Computed values

* TaPtAs2Br2 in Pm: PBE D(E) averaged from about 0.2 eV below to about 0.2 eV above E_F 0.370 states/eV per atom
* trigonal tantalum niobium carbide (Ta₂NbC₃) in P-3m1, (10-10) slab, 13.7 Å thin film: r2SCAN D(E) averaged from about 0.2 eV below to about 0.2 eV above E_F 0.259 states/eV per atom
* orthorhombic palladium nickel silicide (PdNiSi₂) in Pmn2₁, (100) slab, 6.8 Å thin film: PBE D(E) averaged from about 0.2 eV below to about 0.2 eV above E_F 0.420 states/eV per atom
* trigonal rhodium silicide (Rh₃Si₂) in P-3m1, (0001) slab, 10.1 Å thin film: revPBE D(E) averaged from about 0.2 eV below to about 0.2 eV above E_F 0.536 states/eV per atom
* hexagonal tantalum niobium carbide (TaNbC₂) in P-6m2: r2SCAN D(E) averaged from about 0.2 eV below to about 0.2 eV above E_F 0.767 states/eV per atom, average Fermi velocity 3.729 10⁵ m/s
* trigonal tantalum tungsten nitride (TaWN₂) in P3m1, (11-20) slab, 7.6 Å thin film: PBE D(E) averaged from about 0.2 eV below to about 0.2 eV above E_F 0.436 states/eV per atom
* tetragonal hafnium nickel silicide (HfNi₂Si₂) in I4/mmm: PBEsol D(E) averaged from about 0.2 eV below to about 0.2 eV above E_F 0.522 states/eV per atom
* orthorhombic iron cobalt boride (FeCoB₂) in Amm2, (010) slab, 7.2 Å thin film: r²SCAN+rVV10 D(E) averaged from about 0.2 eV below to about 0.2 eV above E_F 0.589 states/eV per atom, electron spin polarization in an energy window around E_F -37.88 %, largest on-site spin moment 2.615 Bohr magnetons
* cubic zirconium mononitride: LDA D(E) averaged from about 0.2 eV below to about 0.2 eV above E_F 0.319 states/eV per atom, average Fermi velocity 10.59 10⁵ m/s
* monoclinic Ta₃Ge₄Si₂(001) surface in C2, 20.0 Å thin film: MS2 D(E) averaged from about 0.2 eV below to about 0.2 eV above E_F 0.532 states/eV per atom
* MnP-type platinum silicide(100) surface, 8.4 Å thin film: PBE D(E) averaged from about 0.2 eV below to about 0.2 eV above E_F 0.362 states/eV per atom
* tetragonal strontium copper nickel arsenide (SrCuNiAs₂) in I-4m2: PBE D(E) averaged from about 0.2 eV below to about 0.2 eV above E_F 0.390 states/eV per atom
* Ta in Im-3m, (110) surface, 4.7 Å film: PBE D(E) averaged from about 0.2 eV below to about 0.2 eV above E_F 1.591 states/eV per atom
* tetragonal lanthanum palladium silicide (LaPd₂Si₂) in I4/mmm, (100) slab, 8.6 Å thin film: PBE D(E) averaged from about 0.2 eV below to about 0.2 eV above E_F 0.647 states/eV per atom
* monoclinic Cu₂PdSn intermetallic in P2₁/m, (010) slab, 4.4 Å thin film: r2SCAN D(E) averaged from about 0.2 eV below to about 0.2 eV above E_F 0.486 states/eV per atom
* cubic NbC (niobium monocarbide) in F-43m, (110) slab, 8.6 Å thin film: LDA D(E) averaged from about 0.2 eV below to about 0.2 eV above E_F 0.408 states/eV per atom
* delta-Pd2Al3 in P-3m1: LDA D(E) averaged from about 0.2 eV below to about 0.2 eV above E_F 0.239 states/eV per atom
* W4Re in R-3m: PBEsol D(E) averaged from about 0.2 eV below to about 0.2 eV above E_F 0.657 states/eV per atom
* 2H-elemental silver(0001) surface, 4.7 Å thin film: SCC-DFTB (tight binding) D(E) averaged from about 0.2 eV below to about 0.2 eV above E_F 0.346 states/eV per atom
* orthorhombic TaW₃Mo intermetallic in Fmm2, (010) slab, 6.7 Å thin film: r2SCAN D(E) averaged from about 0.2 eV below to about 0.2 eV above E_F 0.829 states/eV per atom
* fluorite-type PtAl2 in Fm-3m, (111) surface, 13.6 Å film: MS2 (remark: doubtful) D(E) averaged from about 0.2 eV below to about 0.2 eV above E_F 0.433 states/eV per atom
* Mg₃Cd intermetallic, film with its surfaces parallel to the (111) planes, thickness ≈ 8 Å, Bi substituted for the outermost Cd: rSCAN (remark: doubtful) D(E) averaged from about 0.2 eV below to about 0.2 eV above E_F 0.315 states/eV per atom
* tetragonal copper arsenide (Cu₂As) in P4/nmm, (001) slab, 5.9 Å thin film: LDA D(E) averaged from about 0.2 eV below to about 0.2 eV above E_F 0.457 states/eV per atom
* Mg3Au, (0001) film, about 8 Å thick, with Sc for the outermost Mg: PBE D(E) averaged from about 0.2 eV below to about 0.2 eV above E_F 0.673 states/eV per atom